First-principles data

With r2SCAN, we obtain for CuGa₂AsTe₂ in F222, orthorhombic a theoretical band gap of 0.33 eV.
Calculations on Sc₈Si₄TeSe₃ in R3̄m, rhombohedral with r2SCAN yield a theoretical band gap of 0.00 eV.
Calculations on a (112̄0)-oriented CsTlTe surface in P3m1, trigonal (slab thickness = 9.9 Å) with HSE06 yield a theoretical band gap of 2.08 eV.
Calculations on In₃Ga in Pm3̄m, cubic with HSE06 yield a theoretical band gap of 0.00 eV.
With PBEsol, we obtain for the (010) surface of Li2NiO3 in C2/m (4.2 Å film) a theoretical band gap of 0.00 eV.
Experiment gives bulk CoPS (pyrite-type derivative, tetragonal) a band gap of 0.4 eV (298 K). Calculations on a (110)-oriented cobalt phosphosulphide surface in Pmn2₁, orthorhombic (slab thickness = 13.3 Å) with HISS yield a theoretical band gap of 1.34 eV.
Calculations on a (110)-oriented Nb₂WMo surface in Fm3̄m, cubic (slab thickness = 9.0 Å) with HSE06 yield a theoretical band gap of 0.00 eV.
With PBEsol, we obtain for RhNiP in P4/nmm, tetragonal a theoretical band gap of 0.00 eV.